DFT results

* orthorhombic indium gallium aluminum nitride (In3Ga2AlN6) in Pmm2: B3PW91 theoretical direct gap E_g,dir 1.976 eV
* tetragonal vanadium niobium oxide (VNbO5) in P4/nmm: MN12-SX theoretical direct gap E_g,dir 3.308 eV
* monoclinic sodium silver fluoride (NaAgF2) in P21/m, uniaxial [100] strain of +1%: evGW@r2SCAN theoretical direct gap E_g,dir 4.916 eV
* RbTaO3 in Pm-3m: HSE theoretical direct gap E_g,dir 3.828 eV